Simulation summary

At the PBE0-D3(BJ)//ωB97X-D3(BJ) level, the gas-phase reaction AlH(CH3)2 + N2H4 → AlH(NH2NH)(CH3) + CH4 shows a ΔH_rxn at 298 K of -101.2 kJ mol⁻¹. At the ωB97M(2)//PBE0-D3(BJ) level, the gas-phase reaction BH2I → BHI + H (remark: not checked against measurements) shows an enthalpy of reaction at 298 K of 435.5 kJ mol⁻¹. According to ωB97M-V//ωB97X-D3(BJ), the gas-phase ligand exchange Pt(MeCp)(CH3)3 + AlCl3 → Pt(CH3)3Cl + Al(MeCp)Cl2 (remark: not checked against measurements) has a ΔH_rxn at 298 K of 98.9 kJ mol⁻¹, a free enthalpy of reaction Δ_rG at 100 °C and 1 bar of 89.7 kJ mol⁻¹, a free enthalpy of reaction Δ_rG at 200 °C and 1 bar of 87.5 kJ mol⁻¹, a free enthalpy of reaction Δ_rG at 300 °C and 1 bar of 85.3 kJ mol⁻¹ and a free enthalpy of reaction Δ_rG at 400 °C and 1 bar of 83.1 kJ mol⁻¹. At the ωB97M(2)//PBE0-D3(BJ) level, the gas-phase reaction AsH2(OMe) → AsH + MeOH (remark: not checked against measurements) shows an enthalpy of reaction at 298 K of 141.0 kJ mol⁻¹. At the ωB97M-V//ωB97X-D3(BJ) level, the homogeneous gas reaction MoOF4 + SiH4 → MoH(SiH3O)F4 (addition route) (remark: not checked against measurements) shows a ΔH_rxn at 298 K of 40.3 kJ mol⁻¹, a free enthalpy of reaction Δ_rG at 100 °C and 1 bar of 90.8 kJ mol⁻¹, a free enthalpy of reaction Δ_rG at 200 °C and 1 bar of 104.8 kJ mol⁻¹, a free enthalpy of reaction Δ_rG at 300 °C and 1 bar of 118.8 kJ mol⁻¹ and a free enthalpy of reaction Δ_rG at 400 °C and 1 bar of 132.6 kJ mol⁻¹. At the r²SCAN-D4//PBE0-D3(BJ) level, the gas-phase reaction Al(dmap)(CH3)2 → Al(CH3NCH2CH(CH3)O)(CH3)2 + CH3 (dmap: 1-dimethylamino-2-propoxide) (remark: not checked against measurements) shows an enthalpy of reaction at 298 K of 280.9 kJ mol⁻¹. According to CCSD(T)//PBE0-D3(BJ), the gas-phase reaction AlH(CH3)Br → Al(CH3)Br + H (remark: not checked against measurements) has an enthalpy of reaction at 298 K of 351.3 kJ mol⁻¹. According to PW6B95-D3(BJ)//ωB97X-D3(BJ), the gas-phase ligand exchange NbCl5 + Al(C2H5)3 → Nb(C2H5)Cl4 + Al(C2H5)2Cl (remark: not checked against measurements) has a ΔH_rxn at 298 K of -71.0 kJ mol⁻¹. According to PBE0-D3(BJ), the gas-phase reaction W(NEtMe)6 + NH3 → W(NH2)(NEtMe)5 + HNEtMe (remark: not checked against measurements) has an enthalpy of reaction at 298 K of -6.0 kJ mol⁻¹ and a ΔrS(298 K, 1 bar) of 53 J/(mol K). At the PBE0-D3(BJ)//ωB97X-D3(BJ) level, the vapor-phase ligand metathesis of MoF6 with AlH3 giving MoHF5 and AlH2F (remark: not checked against measurements) shows a ΔH_rxn at 298 K of -68.1 kJ mol⁻¹. According to CCSD(T)//ωB97X-D3(BJ), the homogeneous gas reaction ZrCl4 + CH3 → ZrCl3 + CH3Cl (abstraction route) (remark: the same calculation in ωB97M-V missed its lab check on transition metals' reaction enthalpies) has a ΔH_rxn at 298 K of 130.3 kJ mol⁻¹. At the PBE0-D3(BJ) level, the gas-phase reaction BCl2(OEt) → BCl2(OH) + C2H4 (remark: not checked against measurements) shows an enthalpy of reaction at 298 K of 75.0 kJ mol⁻¹ and a ΔrS(298 K, 1 bar) of 153 J/(mol K). According to ωB97M-V//ωB97X-D3(BJ), the vapor-phase ligand metathesis of Zn(CH3)2 with Si2H6 giving ZnH(CH3) and CH3SiH2SiH3 (remark: not checked against measurements) has a ΔH_rxn at 298 K of -13.2 kJ mol⁻¹, a free enthalpy of reaction Δ_rG at 100 °C and 1 bar of -14.5 kJ mol⁻¹, a free enthalpy of reaction Δ_rG at 200 °C and 1 bar of -15.1 kJ mol⁻¹, a free enthalpy of reaction Δ_rG at 300 °C and 1 bar of -15.9 kJ mol⁻¹ and a free enthalpy of reaction Δ_rG at 400 °C and 1 bar of -16.6 kJ mol⁻¹. According to CCSD(T)//PBE0-D3(BJ), the gas-phase reaction WCl3 → WCl2 + Cl (remark: a ground state's spin is unsure) has an enthalpy of reaction at 298 K of 420.5 kJ mol⁻¹. According to CCSD(T)//ωB97X-D3(BJ), the gas-phase reaction MoCl5 + Si(OH)(OSiH3)3 → Mo(OH)Cl4 + SiCl(OSiH3)3 (second reactant: a molecular model of a lone silanol; surface modeled: silica) (remark: not checked against measurements) has a ΔH_rxn at 298 K of 11.0 kJ mol⁻¹. At the RPBE//PBE0-D3(BJ) level, the gas-phase reaction C6H6 → cyclo[CCCHCHCHCH] + H2 (remark: not checked against measurements) shows an enthalpy of reaction at 298 K of 359.2 kJ mol⁻¹. At the PBE0-D3(BJ) level, the gas-phase reaction Ti(N(CH3)2)4 → TiH(N(CH3)2)3 + CH3NCH2 (remark: not checked against measurements) shows an enthalpy of reaction at 298 K of 201.2 kJ mol⁻¹ and an entropy change of the reaction at 298 K and 1 bar of 166 J/(mol K). At the PW6B95-D3(BJ)//ωB97X-D3(BJ) level, the gas-phase insertion Pt(MeCp)(CH3)3 + SiH2 → Pt(SiH2CH3)(MeCp)(CH3)2 (remark: the same calculation in ωB97M-V missed its lab check on transition metals' reaction enthalpies) shows a ΔH_rxn at 298 K of -353.6 kJ mol⁻¹. According to ωB97M-V//PBE0-D3(BJ), the gas-phase reaction BiEt3 → BiHEt2 + C2H4 (remark: not checked against measurements) has an enthalpy of reaction at 298 K of 103.8 kJ mol⁻¹, a reaction Gibbs free energy at 298 K and 1 bar of 55 kJ mol⁻¹, a reaction Gibbs free energy at 500 K and 1 bar of 21 kJ mol⁻¹ and a reaction Gibbs free energy at 700 K and 1 bar of -13 kJ mol⁻¹. At the r²SCAN-D4//ωB97X-D3(BJ) level, the gas-phase protolysis TiF4 + HCOOH → Ti(HCOO)F3 + HF (remark: the same calculation in ωB97M-V missed its lab check on transition metals' reaction enthalpies) shows a ΔH_rxn at 298 K of 38.2 kJ mol⁻¹. According to PW6B95-D3(BJ)//ωB97X-D3(BJ), the gas-phase reaction Al(CH3CH(CH3)O)(CH3)2 + cyclo[CH2SiH2CH2SiH2] → Al(CH2SiH2CH2SiH2OCH(CH3)2)(CH3)2 (second reactant: a molecular model of a carbosilane ring of two Si; surface modeled: a low-k organosilicate) (remark: not checked against measurements; the new group bends back onto the metal, which a surface may not allow; the bond is only partly broken in the product) has a ΔH_rxn at 298 K of -124.6 kJ mol⁻¹. According to CCSD(T)//PBE0-D3(BJ), the gas-phase reaction SiMe(OMe)3 + H2O → SiMe(OH)(OMe)2 + MeOH (remark: not checked against measurements) has an enthalpy of reaction at 298 K of 3.1 kJ mol⁻¹. According to optB88-vdW//PBE0-D3(BJ), the gas-phase reaction AlFI2 → AlF + I2 (remark: not checked against measurements) has an enthalpy of reaction at 298 K of 292.5 kJ mol⁻¹. According to PBE0-D3(BJ), the gas-phase reaction Pt(CH3)2(cod) → Pt(CH3)2 + cod (cod: 1,5-cyclooctadiene) (remark: not checked against measurements) has an enthalpy of reaction at 298 K of 236.7 kJ mol⁻¹ and an entropy change of the reaction at 298 K and 1 bar of 209 J/(mol K).